Within LDA, the (010) surface of Cd4HgS4Te (Cm) (6.3 Å film) is found to have an ionization energy of 5.80 eV.
Within r2SCAN, CdHg$_2$S$_2$Se(010) (Cmc2$_1$, orthorhombic) (7.3-Å-thick slab) is found to have an ionization energy of 5.86 eV.
Within optPBE-vdW, the (001) surface of Al2O3 (C2/c) (11.6 Å film) is found to have an ionization energy of 6.47 eV.
Within HLE17, a sheet of HfZr2S6 (P-31m) (2 layers) is found to have an ionization energy of 8.11 eV.
PbSnSSe(010) (P2$_1$/m, monoclinic) (4.2-Å-thick slab) was studied in HSE06, where its ionization energy equals 5.18 eV.
Within PBEsol, ZrVS$_4$(010) (Pc, monoclinic) (6.0-Å-thick slab) is found to have an ionization energy of 5.63 eV.
A 2D slab of ordered In$_{0.5}$Ga$_{0.5}$Te (P3m1, trigonal) (2-layer) was studied in LDA (remark: doubtful), where its ionization energy equals 5.18 eV.
Within PBEsol, ordered In$_{0.2}$Ga$_{0.8}$P$_{0.4}$As$_{0.6}$(100) (I$\bar{4}$m2, tetragonal) (4.0-Å-thick slab) is found to have an ionization energy of 5.23 eV.
AgHg$_2$AlSe$_4$(100) (I$\bar{4}$2m, tetragonal) (9.0-Å-thick slab) was studied in r2SCAN, where its ionization energy equals 6.10 eV.
ordered Hg$_{0.25}$Zn$_{0.75}$S$_{0.75}$Se$_{0.25}$(11$\bar{2}$0) (R3m, rhombohedral) (9.8-Å-thick slab) was studied in HSE06, where its ionization energy equals 6.39 eV.
Within vdW-DF3-opt1, a (001) film of CsNaZnS2 (about 8 Å thick (on the ordered crystal's own axes), with Te for the outermost S) is found to have an ionization energy of 4.90 eV.
Within PBEsol, SrO$_2$(100) (Cmcm, orthorhombic) (12.9-Å-thick slab) is found to have an ionization energy of 4.06 eV.
A sheet of MoSn4S10 (C2/m) (2 layers) was studied in HSE06, where its ionization energy equals 6.59 eV.
Within HSE06, ordered Mg$_{0.4}$Cd$_{0.6}$Se$_{0.4}$Te$_{0.6}$(010) (Imm2, orthorhombic) (6.7-Å-thick slab) is found to have an ionization energy of 5.96 eV.
Within HSE06, the (010) surface of InAl2NAs2 (Cm) (3.7 Å film) is found to have an ionization energy of 6.06 eV.
Within PBEsol, ordered In$_{0.5}$Al$_{0.5}$Te(11$\bar{2}$0) (R3m, rhombohedral) (4.1-Å-thick slab) is found to have an ionization energy of 5.25 eV.
ordered ZnS$_{0.25}$Se$_{0.75}$(010) (Cm, monoclinic) (3.9-Å-thick slab) was studied in PBEsol, where its ionization energy equals 5.86 eV.
Within LDA, CuIn$_2$Se$_3$Cl(010) (Cm, monoclinic) (10.2-Å-thick slab) is found to have an ionization energy of 5.52 eV.
Within r2SCAN, KRhTe$_2$(11$\bar{2}$0) (R3m, rhombohedral) (10.2-Å-thick slab) is found to have an ionization energy of 3.66 eV.
Within r2SCAN, the (10-10) surface of CdO (P63/m) (12.3 Å film) is found to have an ionization energy of 5.72 eV.
$\mathrm{Pb_{Br}}$ (q = 0) (next to 3 Pb) in a sheet of CaPb$_2$Br$_6$ (27 atoms per supercell) was studied in r2SCAN (remark: doubtful), where its ionization energy equals 5.48 eV.
A 2D slab of ordered Zr$_{0.75}$Ti$_{0.25}$S$_2$ was studied in r2SCAN+D3(BJ)-ATM, where its ionization energy equals 6.66 eV.
ordered MgS$_{0.8}$Se$_{0.2}$(100) (I4/mmm, tetragonal) (7.4-Å-thick slab) was studied in LDA, where its ionization energy equals 4.80 eV.
A 2D form of AlCl3 (aluminum chloride) (R-3) (1 layer) was studied in r2SCAN+rVV10, where its ionization energy equals 8.28 eV.